First-principles data

Formula & Space group & Case & Method & Remark & Result \\
\hline
orthorhombic GaPd2Sr2 & No. 71 & - & DFT-LDA & - & electronic DOS in a window of about ±0.2 eV centered on the Fermi energy 0.530 states/eV per atom \\
orthorhombic BaCd2 & No. 74 & - & hybrid DFT (HSE06) & - & electronic DOS in a window of about ±0.2 eV centered on the Fermi energy 0.613 states/eV per atom \\
TiV5 & Cmmm & (100) surface, 4.3 Å film & HSE03 & - & electronic DOS in a window of about ±0.2 eV centered on the Fermi energy 0.844 states/eV per atom \\
tetragonal AsCuPd6(100) surface & No. 139 & 6.1 Å film & DFT (PBEsol) & - & electronic DOS in a window of about ±0.2 eV centered on the Fermi energy 0.939 states/eV per atom \\
Bi2Ni3Te2 & - & thin film exposing the (001) face, about 12 Å thick (on the ordered crystal's own axes), with P for the outermost Bi & hybrid DFT (HSE06) & - & electronic DOS in a window of about ±0.2 eV centered on the Fermi energy 0.457 states/eV per atom \\
tetragonal Ag2CuSnTe4(100) surface & No. 121 & 6.1 Å film & HISS & - & electronic DOS in a window of about ±0.2 eV centered on the Fermi energy 0.431 states/eV per atom \\
MgRuGa & - & (110) film, about 14 Å thick, with Sn for the outermost Ga & HISS & - & electronic DOS in a window of about ±0.2 eV centered on the Fermi energy 0.401 states/eV per atom \\
LaAgZn2 & Pnma & (100) surface, 10.5 Å film & BEEF-vdW & - & electronic DOS in a window of about ±0.2 eV centered on the Fermi energy 0.757 states/eV per atom \\
tetragonal Ga3NiRh2(110) surface & No. 123 & 8.5 Å film & hybrid DFT (HSE06) & - & electronic DOS in a window of about ±0.2 eV centered on the Fermi energy 0.263 states/eV per atom \\
tetragonal CuIrTi4(110) surface & No. 123 & 6.4 Å film & DFT-LDA & - & electronic DOS in a window of about ±0.2 eV centered on the Fermi energy 1.459 states/eV per atom \\
orthorhombic Ta2Ti2Zn(010) surface & No. 69 & 4.3 Å film & DFT (PBEsol) & - & electronic DOS in a window of about ±0.2 eV centered on the Fermi energy 1.336 states/eV per atom \\
orthorhombic In5Sr(100) surface & No. 65 & 9.4 Å film & HISS & - & electronic DOS in a window of about ±0.2 eV centered on the Fermi energy 0.467 states/eV per atom \\
alpha-O4Sr2V & - & - & r2SCAN+rVV10 & - & electronic DOS in a window of about ±0.2 eV centered on the Fermi energy 0.281 states/eV per atom; electron spin polarization in an energy window around EF 96.73 %; largest local spin magnetic moment μ_spin 0.856 μB \\
cubic HgTl(110) surface & No. 221 & 10.6 Å film & r2SCAN+SOC & doubtful & electronic DOS in a window of about ±0.2 eV centered on the Fermi energy 0.527 states/eV per atom \\
rhombohedral MoTa2W2 & No. 166 & - & DFT-LDA & - & electronic DOS in a window of about ±0.2 eV centered on the Fermi energy 0.516 states/eV per atom \\
rhombohedral CuLaRhZn & No. 160 & - & MS-PBEl & - & electronic DOS in a window of about ±0.2 eV centered on the Fermi energy 0.491 states/eV per atom; mean magnitude of the group velocity on the Fermi surface 4.263 10⁵ m/s \\